Calculated properties

rhombohedral GaAlO3 [R-3], (0001) face, slab thickness = 17.9 Å; MACE-MPA-0 (machine-learned potential); surface energy: 1.01 J/m2
chalcopyrite zinc silicon phosphide [I-42d], (110) face, slab thickness = 7.6 Å; DFT (PBE) (remark: doubtful: it includes the strain energy of another functional's geometry); surface energy: 0.81 J/m2
orthorhombic Zn2SiO4 (zinc silicate) [Pbam], (010) face, slab thickness = 4.7 Å; DFT (PBE) (remark: doubtful: it includes the strain energy of another functional's geometry); surface energy: 1.00 J/m2
hcp silver [P63/mmc], (0001) face, slab thickness = 4.8 Å; PW91; surface energy: 0.87 J/m2; vs measured: Ag (Fm-3m): mean surface energy = 1.14 J/m²
trigonal CdZnTe2 [P3m1], (11-20) face, slab thickness = 6.6 Å; DFT (r2SCAN); surface energy: 0.25 J/m2
orthorhombic BaSnGe2 [Cmcm], (001) face, slab thickness = 10.4 Å; DFT-LDA; surface energy: 0.50 J/m2
trigonal VCrSe2 [P-3m1], (10-10) face, slab thickness = 12.6 Å; DFT (PBEsol) (remark: not the ground state; doubtful); surface energy: 0.40 J/m2
monoclinic Al2GeSiO7 [Cm], (010) face, slab thickness = 7.8 Å; r2SCAN+D3(BJ)-ATM; surface energy: 1.94 J/m2
monoclinic Sc3Al2N5 [C2/m], (100) face, slab thickness = 13.2 Å; DFT (r2SCAN); surface energy: 3.12 J/m2
Hf2TiC3 [P-3m1], (10-10) surface, 8.4 Å film; PET-MAD-S 1.6 (machine-learned potential); surface energy: 4.07 J/m2
L10 NiZn, (110) face, slab thickness = 11.5 Å; PET-MAD-S 1.6 (machine-learned potential); surface energy: 1.83 J/m2
orthorhombic WMo3 [Immm], (010) face, slab thickness = 8.9 Å; DFT-LDA (remark: doubtful: it includes the strain energy of another functional's geometry); surface energy: 3.32 J/m2
cubic Rb2SiF6 (rubidium hexafluorosilicate) [Fm-3m], (110) face, slab thickness = 6.1 Å; DFT (PBE); surface energy: 0.16 J/m2
tetragonal ThRu2Ge2 [I4/mmm], (100) face, slab thickness = 4.2 Å; r2SCAN+D3(BJ)+SOC (remark: doubtful: it includes the strain energy of another functional's geometry); surface energy: 2.05 J/m2
fcc lanthanum, (001) face, slab thickness = 5.1 Å; DFT (r2SCAN); surface energy: 0.74 J/m2
trigonal Cd2SSe [P3m1], (11-20) face, slab thickness = 8.6 Å; revTPSS (remark: doubtful: it includes the strain energy of another functional's geometry); surface energy: 0.26 J/m2
TiRuO4 [P-421m], (100) surface, 7.0 Å film; MACE-MPA-0 (machine-learned potential); surface energy: 0.95 J/m2
orthorhombic AgBiS [Pnma], (010) face, slab thickness = 8.8 Å; DFT (PBE); surface energy: 0.28 J/m2
L12 PtAu3 [Pm-3m], (111) surface, 9.3 Å film; DFT (r2SCAN) (remark: doubtful: it includes the strain energy of another functional's geometry); surface energy: 1.02 J/m2
monoclinic CoPtGeSi [P21], (100) face, slab thickness = 9.6 Å; PET-OMat-S (machine-learned potential); surface energy: 0.65 J/m2
zinc-blende iron mononitride, (110) face, slab thickness = 7.5 Å; PET-OMat-S (machine-learned potential); surface energy: 1.36 J/m2
L10 PtNi [P4/mmm], (110) face, slab thickness = 3.8 Å; MEAM (force field); surface energy: 2.16 J/m2
C11b niobium disilicide, (001) face, slab thickness = 8.2 Å; DFT (PBEsol); surface energy: 1.99 J/m2
2H-LiNbS2, (11-20) face, slab thickness = 6.7 Å; DFT (PBE) (remark: doubtful: it includes the strain energy of another functional's geometry); surface energy: 1.48 J/m2
cubic In (indium) [Fm-3m], (001) face, slab thickness = 16.4 Å; DFT (PBE) (remark: doubtful: it includes the strain energy of another functional's geometry); surface energy: 0.37 J/m2; vs measured: In (I4/mmm): mean surface energy = 0.6 J/m²
GaAl2 [I4/mmm], (001) surface, 11.7 Å film; DFT-LDA (remark: doubtful: it includes the strain energy of another functional's geometry); surface energy: 1.17 J/m2
In3PAs2 [P3m1], (11-20) surface, 8.6 Å film; DFT (PBE); surface energy: 0.47 J/m2
monoclinic PtCu5 [C2/m], (100) face, slab thickness = 20.9 Å; DFT (PBEsol); surface energy: 1.85 J/m2
tetragonal CoPd2Ni2 [I4mm], (110) face, slab thickness = 5.6 Å; EAM (force field); surface energy: 1.71 J/m2
orthorhombic GeSiO4 [Pmn21], (100) face, slab thickness = 4.2 Å; DFT (PBE) (remark: doubtful: it includes the strain energy of another functional's geometry); surface energy: 2.14 J/m2
rhombohedral NiHgAl4 [R-3m], (11-20) face, slab thickness = 6.2 Å; DFT (PBEsol); surface energy: 1.28 J/m2
orthorhombic HfIn [Pnma], (010) face, slab thickness = 8.2 Å; DFT (PBE) (remark: doubtful: it includes the strain energy of another functional's geometry); surface energy: 1.30 J/m2